We ran r2SCAN on a (011̄3) slab of SrMgPI in P3m1, no. 156 and found that its surface energy γ is 0.4 J/m2.
When a (010) slab of kyanite (Al₂SiO₅) is calculated with r2SCAN, the surface energy γ is 1.2 J/m2.
When the (001) surface of Hf2Ti19Al39 in Pmmm is calculated with r2SCAN, the surface energy γ is 1.7 J/m2.
We ran r2SCAN on a (101̄) slab of Mg₃Hf₅O₁₃ in P1, no. 1 and found that its surface energy γ is 1.5 J/m2.
When a (0001) slab of MgHf₆N₃S₆ in P3̄1m, no. 162 is calculated with r2SCAN, the surface energy γ is 0.6 J/m2.
When a (0001) slab of Ca₂AsI in R3̄m, no. 166 is calculated with r2SCAN (remark: may be polar), the surface energy γ is 0.8 J/m2.
When a (001) slab of orthorhombic LaVO₃ is calculated with r2SCAN, the surface energy γ is 1.4 J/m2.
When a (100) slab of CdS₂ in Pbca, no. 61 is calculated with r2SCAN+rVV10, the surface energy γ is 0.5 J/m2.
We ran r2SCAN on a (100) slab of LiCaBiMoO₆ in Pna2₁, no. 33 and found that its surface energy γ is 0.4 J/m2.
We ran r2SCAN on a (0001) slab of BiGaTeO₆ in P312, no. 149 and found that its surface energy γ is 0.8 J/m2.
When a (110) slab of Ni₂CuZn₂Si in P4/mmm, no. 123 (non-spin-polarized) is calculated with PBEsol, the surface energy γ is 1.5 J/m2.
When a (130) slab of TlVO₃ in Pbcm, no. 57 is calculated with r2SCAN+rVV10, the surface energy γ is 0.4 J/m2.
We ran r2SCAN on the (001) surface of NbSiAs in P4/nmm and found that its surface energy γ is 0.9 J/m2.
We ran r2SCAN on the (0001) surface of CoSc3O6 in R-3 (no spin) (remark: may be polar) and found that its surface energy γ is 1.8 J/m2.
We ran r2SCAN on a (101) slab of Ca₂VO₄ in Pbam, no. 55 and found that its surface energy γ is 0.8 J/m2.
We ran r2SCAN+rVV10 on a (001) slab of MnIn₂₃As₇TeSe₂₄ in Cm, no. 8 (remark: may be polar) and found that its surface energy γ is 0.6 J/m2.